First-principles data

YPu2I6 (C2/m)
functional: r²SCAN+rVV10
plasma energy ħω_p: 1.06 eV
Fermi velocity v_F (rms): 1.43 ×10⁵ m/s
ρλ: 91.4 ×10⁻¹⁶ Ω m²
min. plasma freq.: 0.20 eV
maximum plasma frequency: 1.74 eV
product of resistivity and electron mean free path along the most favourable axis: 38.6 ×10⁻¹⁶ Ω m²

LaGaAl (C2/m)
functional: DFT-r2SCAN
Re(ε) at 633 nm: 1.2
imaginary relative permittivity (2nk) at 633 nm: 25

ThFeAsN (P4/nmm)
functional: DFT-r2SCAN
magnitude of the Fe spin magnetic moment with spin-orbit coupling: 2.89 μ_B

Ca8NiAu2 (C2/m)
functional: DFT-r2SCAN
Ca 3d projected DOS at the Fermi level (states/eV per Ca atom): 0.56
Ni 3d projected DOS at the Fermi level (states/eV per Ni atom): 0.22
Au 5d projected DOS at the Fermi level (states/eV per Au atom): 0.033

K2AgCeBr6 (P21/c)
functional: r²SCAN+U
NN Ag–Br separation: 2.85 Å
NN Ce–Br separation: 2.91 Å
NN K–Br separation: 3.30 Å

Mn2VAl (P4/mmm)
functional: DFT-r2SCAN
remark: metallic, and in good metals electrons carry most of the heat
B/G: 1.26
longitudinal elastic wave velocity (v_l): 6.30 km s⁻¹
shear sound velocity: 3.91 km s⁻¹
mean sound speed: 4.31 km s⁻¹
Debye temperature: 534 K
minimum phonon thermal conductivity: 1.4 W/(m K)

NiRuRh2 (Pmmm)
functional: DFT-r2SCAN
formation enthalpy: 0.04 eV per atom

LiBi3O4I2 (Amm2)
functional: r²SCAN + SOC
valence-band spin splitting Δ_v: 8 meV
spin-orbit-induced spin splitting in the conduction band: 240 meV
coefficient α of the linear-in-k spin splitting in the conduction band: 1.8 eV Å

K2MgGeTe4 (I-42m)
functional: r²SCAN+rVV10
average QTAIM atomic volume of K: 21.4 Å³
average QTAIM atomic volume of Mg: 7.7 Å³
average QTAIM atomic volume of Ge: 19.6 Å³
average QTAIM atomic volume of Te: 47.5 Å³

BaPd6Al12 (R-3m)
functional: DFT-r2SCAN
Pd quadrupolar coupling magnitude: 29.4 MHz
highest nuclear quadrupole resonance frequency of palladium: 7.83 MHz

Sr2MnRh4As3 (P-4m2)
functional: DFT-r2SCAN
mean Bader charge on strontium atoms: 1.38 e
mean Bader charge on manganese atoms: 0.70 e
mean Bader charge on rhodium atoms: -0.59 e
mean Bader charge on arsenic atoms: -0.37 e

CaIrGaAl3 (Pmma)
functional: DFT-r2SCAN
L*: 79
redness (a*): -1
color parameter b*: -2
metric chroma C*_ab: 2